DFT results

compound & system & method & remark & Ru 3d5/2 BE (vs. E$_{F}$, one-point calibration to experiment) [eV] & Ru 3d5/2 binding energy shift relative to the substrate peak [eV] \\
\hline
bare Ru(0001) & surface Ru atom (bonded to 9 Ru, and to Hf of the adsorbate; level with the adsorbate-free surface's top heavy atom) beside reacted HfCp2Me2 (split into C11H13Hf (on Ru) and CH3 (on Ru)), coverage 0.99 per nm² & RPBE ΔSCF on r2SCAN+rVV10 geometries & its lab check passed, but had no case like this; other products may be lower & 279.53 & -0.47 \\